{"compound": "beta-Ga2O3", "space_group": "C2/m", "system": "Cl on O's site next to Mg on Ga's site, in its lowest form at each charge", "method": "DFT-HSE06", "remark": "the supercell may bias an open shell's anisotropy; not checked against measurements", "lowest eigenvalue of the elastic dipole tensor in charge state +1, with the Fermi level at the VBM (positive for lattice expansion) [eV]": 12.0, "P_2 (principal elastic dipole components ordered P_1 ≤ P_2 ≤ P_3, positive = expansive), q = +1, E_F = E_VBM [eV]": 15.0, "highest principal component of the elastic dipole tensor, P_max (charge state +1, Fermi level at the valence band maximum, positive for expansion of the host) [eV]": 19.9}